Calculations on tetragonal InPt₆V [P4/mmm] with r²SCAN yield a maximum integrated spin magnetization within an atomic sphere of 1.37 Bohr magnetons. Calculations on trigonal C₂FeO₆ [P-3] with r2SCAN+U+rVV10 yield a maximum integrated spin magnetization within an atomic sphere of 3.91 Bohr magnetons. With r²SCAN, we obtain for monoclinic Se₄V₃ [C2/m] a maximum integrated spin magnetization within an atomic sphere of 2.00 Bohr magnetons. With r²SCAN, we obtain for Cr2MnCo5 [I4/mmm] a maximum integrated spin magnetization within an atomic sphere of 3.34 Bohr magnetons. With r²SCAN, we obtain for tetragonal InY₆Zn [I4/mmm] a maximum integrated spin magnetization within an atomic sphere of 0.39 Bohr magnetons. With r²SCAN, we obtain for monoclinic BaO₆RhSr₂ [P2₁/c] a maximum integrated spin magnetization within an atomic sphere of 1.30 Bohr magnetons and an energy of the most stable non-altermagnetic spin configuration with respect to the most stable altermagnetic one of -4.3 meV per magnetic atom. With r²SCAN, we obtain for monoclinic Mn₂PdZn₉ [C2/m] a maximum integrated spin magnetization within an atomic sphere of 3.71 Bohr magnetons. With r²SCAN, we obtain for rhombohedral Co₂LaZn [R-3m] a maximum integrated spin magnetization within an atomic sphere of 1.69 Bohr magnetons. With r²SCAN, we obtain for orthorhombic CaCrN₄Nb₂ [Cmcm] a maximum integrated spin magnetization within an atomic sphere of 1.19 Bohr magnetons. Calculations on infinite-layer CaCuO₂ with r²SCAN yield a maximum integrated spin magnetization within an atomic sphere of 0.47 Bohr magnetons. Measurements on it find an ordered moment of 0.51 μB (for Cu). With r²SCAN, we obtain for orthorhombic Ca₂NiRh₂ [Immm] a maximum integrated spin magnetization within an atomic sphere of 0.34 Bohr magnetons. Calculations on CoSnF6 [R-3] with r2SCAN+U yield a maximum integrated spin magnetization within an atomic sphere of 2.66 Bohr magnetons.